Calculated properties

In2Ba3O5Te (space group P4/mmm)
functional: HSE06
volume: 19.7 Å³ per atom

ScNaS2 (space group R-3m), (11-20)-oriented surface, 3.7 Å thick
functional: HSE06
surface energy: 0.58 J/m²

Au3Pt2Fe (space group Cm)
functional: r2SCAN
formation energy: -0.02 eV per atom

CrB-type NbB, S substituting for B, 1/14 substitution
functional: PBEsol
substitution energy: 1.63 eV

In3Ga5As7Sb (space group P1), Pb substituting for Ga (site 2 of 5), 1 in 10
functional: r2SCAN+SOC
remark: doubtful: it includes the strain energy of another functional's geometry
substitution energy: 1.45 eV

Ga2S2Te (space group R-3m), sheet, 2 layers
functional: HSE06+D3(BJ)
computed band gap: 0.00 eV

BaPbHf2O6 (space group Fm-3m)
functional: SevenNet-l3i5 (machine-learned potential)
volume: 14.6 Å³ per atom

Ni2PdIrSi2 (space group P4mm), Bi substituting for Si (next to 1 Ir, 4 Ni and 4 Pd), 1/8 substitution
functional: PBEsol
density of states within about 0.4 eV of the Fermi level: 0.366 states/eV per atom

Pt2SnTaSe8 (space group Pm), ultrathin sheet, layer count 1
functional: r2SCAN
work function: 5.07 eV

Sc2In3N5 (space group R3m), (11-20) surface, 5.2 Å film
functional: optPBE-vdW
remark: doubtful: it includes the strain energy of another functional's geometry
surface energy: 1.61 J/m²

TlAuSb (space group Pna21), neutral antisite Tl on the Sb sublattice (site 2 of 2), supercell of 24 atoms
functional: HSE06
density of states within about 0.4 eV of the Fermi level: 0.292 states/eV per atom

CsCl-type PdSc, neutral vacant Pd site, supercell of 32 atoms
functional: r2SCAN
mean outward shift of the defect site's first shell of neighbours: -0.037 Å
largest shift of a host atom: 0.037 Å